r2SCAN with HSE06 band edges predicts that tetragonal In$_2$MoO$_6$ (space group P4$_2$/mnm) has a p-type doping limit above the VBM of 2.04 eV and a depth of the n-type pinning level below E$_C$ of -0.75 eV.
r2SCAN+rVV10 predicts that a neutral Sr vacancy in Sr5Sn2As6 (space group Pbam) (site 2a at 0 0 0, Sr-rich) has an energy of formation of 4.45 eV.
r2SCAN with HSE06 band edges predicts that P vacancy in CdGa4P4S (space group R3m) (site 3a at 0 0 0.05) (remark: further charges may be stable) has a no-phonon line energy for electron trapping by the defect in charge state +1 of 1.20 eV, a lattice relaxation energy for electron capture by the +1 charge state of 0.39 eV, an average phonon energy for electron capture in charge state +1 of 20 meV, a lower bound on the HR factor for electron capture at charge +1 of 19.9, a classical energy barrier to non-radiative electron capture by the defect in charge state +1 of 0.41 eV and an emission peak energy for radiative electron capture in charge state +1 of 0.80 eV.
r²SCAN gives a monoclinic HfAu$_4$Zn(20$\bar{1}$) slab (space group C2/m) (outermost layer a half-occupied layer of Au$_2$Zn, subsurface Au) a direction-averaged surface stress (tensile positive) of 0.9 N/m.